Within rVV10, C$_{18}$H$_{12}$N$_4$ (#2) (+3% biaxial strain in the (001) plane, other dimensions held) (remark: doubtful) is found to have a hole effective mass (harmonic mean over directions) of 0.927 mₑ. Within r2SCAN+D3(BJ), C$_6$H$_3$F$_3$ (#15) (at 1 GPa) (remark: doubtful) is found to have a hole effective mass (harmonic mean over directions) of 4.312 mₑ. GeH$_3$BrClF (#62) was studied in r2SCAN+D3(BJ), where its hole effective mass (harmonic mean over directions) equals 2.629 mₑ. C$_{17}$H$_{22}$B$_{10}$ (#2) was studied in TASK (remark: doubtful), where its hole effective mass (harmonic mean over directions) equals 7.614 mₑ. C$_8$H$_8$Br$_4$ (#14) (+0.75% biaxial strain in the (001) plane) was studied in rVV10, where its hole effective mass (harmonic mean over directions) equals 1.475 mₑ, its E(ε) − E(0) equals 0.122 meV/atom and its mean in-plane normal stress in the tension-positive convention equals 0.202 GPa. SnGe2SiO8 (Cmmm) was studied in DFT (LDA), where its hole effective mass (harmonic mean over directions) equals 1.379 mₑ. Within r2SCAN+D3(BJ), InKP$_2$S$_7$ (#5) (remark: doubtful) is found to have a hole effective mass (harmonic mean over directions) of 1.384 mₑ. Within DFT-PBEsol, AlGaY$_4$N$_6$ (#12) is found to have a hole effective mass (harmonic mean over directions) of 0.477 mₑ. Within DFT (LDA), NbTlOBr$_4$ (#5) (+1.6% biaxial strain in the (010) plane, other dimensions held) is found to have a hole effective mass (harmonic mean over directions) of 0.576 mₑ. Within DFT-PBEsol, Hf$_2$SrBaO$_6$ (#123) (remark: doubtful) is found to have a hole effective mass (harmonic mean over directions) of 1.207 mₑ. Zn$_2$CaCs$_2$S$_4$ (#12) (+2% uniaxial strain along [010], other dimensions held) was studied in DFT-r2SCAN (remark: doubtful), where its hole effective mass (harmonic mean over directions) equals 1.013 mₑ. SnMg$_2$S$_2$Te (#156) was studied in DFT-PBEsol, where its hole effective mass (harmonic mean over directions) equals 0.466 mₑ. Within DFT-PBEsol, Mg$_6$SeS$_2$Te$_3$ (#157) (+1% biaxial strain in the (0001) plane) (remark: doubtful) is found to have a hole effective mass (harmonic mean over directions) of 0.476 mₑ. Within MS2, AuCs$_2$As (#63) is found to have a hole effective mass (harmonic mean over directions) of 1.053 mₑ. orthorhombic perovskite TiBaO$_3$ (+4.5% shear strain between [010] and [100]) was studied in mTASK (remark: doubtful), where its hole effective mass (harmonic mean over directions) equals 1.461 mₑ. Within TASK, CHN$_5$O$_3$ (#9) (remark: doubtful) is found to have a hole effective mass (harmonic mean over directions) of 4.533 mₑ. CsB$_3$S$_5$ (#1) (+3% uniaxial strain along [100], other dimensions held) was studied in optB88-vdW (remark: doubtful), where its hole effective mass (harmonic mean over directions) equals 2.245 mₑ. Sb$_2$SO$_6$ (#68) was studied in DFT-r2SCAN, where its hole effective mass (harmonic mean over directions) equals 1.065 mₑ and its median of the optical transition energies equals 6.547 eV. Zn$_3$HgMgTe$_5$ (#44) was studied in DFT-r2SCAN, where its hole effective mass (harmonic mean over directions) equals 0.254 mₑ. Within rev-vdW-DF2, FeAuIBr$_3$ (#1) (remark: doubtful) is found to have a hole effective mass (harmonic mean over directions) of 1.038 mₑ. Hg3Mg5S7Se (P3m1) (+2% biaxial strain in the (0001) plane) was studied in DFT-PBEsol, where its hole effective mass (harmonic mean over directions) equals 0.318 mₑ, its E(ε) − E(0) equals 5.315 meV/atom and its mean in-plane normal stress in the tension-positive convention equals 1.788 GPa. Within DFT (LDA), MgSnPb$_3$Te$_5$ (#160) (-3% uniaxial strain along [11-20]) is found to have a hole effective mass (harmonic mean over directions) of 0.259 mₑ. BaCa3S4 (P4/mmm) was studied in DFT (LDA) (remark: doubtful), where its hole effective mass (harmonic mean over directions) equals 0.624 mₑ. Within r2SCAN+D4, C$_4$H$_5$N$_3$O$_5$ (#2) (-1.2% biaxial strain in the (001) plane) (remark: doubtful) is found to have a hole effective mass (harmonic mean over directions) of 3.619 mₑ. AlBiCu$_2$Se$_4$ (#121) was studied in mBJ, where its hole effective mass (harmonic mean over directions) equals 0.725 mₑ. Pb6CdTe7 (I4/mmm) was studied in DFT-PBEsol, where its hole effective mass (harmonic mean over directions) equals 0.169 mₑ. CaTaNO2 (I4/mcm) was studied in DFT-r2SCAN, where its hole effective mass (harmonic mean over directions) equals 0.391 mₑ. Within DFT-PBEsol, AuCsSe$_2$ (#127) (at 2 GPa) is found to have a hole effective mass (harmonic mean over directions) of 0.816 mₑ. Within r2SCAN+rVV10, GeH$_3$BCl$_5$NSi (#11) (at 1 GPa) is found to have a hole effective mass (harmonic mean over directions) of 2.250 mₑ. Within HSE06+D3(BJ), CI3F (Pnma) (at 4.5 GPa) (remark: doubtful) is found to have a hole effective mass (harmonic mean over directions) of 0.780 mₑ. Within DFT-PBEsol, tetragonal perovskite HfSrO$_3$ (remark: doubtful) is found to have a hole effective mass (harmonic mean over directions) of 2.316 mₑ. Within GAM, UK$_2$O$_4$ (#65) (remark: doubtful) is found to have a hole effective mass (harmonic mean over directions) of 5.463 mₑ.